Formula; System; Method; max. atomic spin moment ms [Bohr magnetons]; Maximum absolute local orbital moment [Bohr magnetons]
perovskite TiGdO3(001) surface; 8.0 Å thick layer; r2SCAN+SOC; 6.804; 0.018